First-principles data

Formula  System  Functional  Remark  Binding energy offset of the nickel 2p3/2 photoemission peak from the substrate's own peak [eV]  Ni 2p3/2 core-level shift excluding final-state screening, relative to the same line of the substrate [eV]  Final-state contribution to the Ni 2p3/2 core-level shift relative to the substrate peak [eV]
clean NiSi(010) surface (indexed in Pnma with b as the shortest axis)  surface Ni atom (bonded to 4 Si, and to Cl of the adsorbate; 0.2 Å above the adsorbate-free surface's top heavy atom) beside reacted TaCl5 (split into Cl3Ta (on Ni and Si) and 2 × Cl (on Si)), areal coverage of 0.89 per square nanometer  r²SCAN ΔSCF on r²SCAN+rVV10 geometries  its lab check passed, but had no case like this; the thin slab distorts; the surface is metastable, as it has a lower form; other products may be lower  -0.85  -0.80  -0.05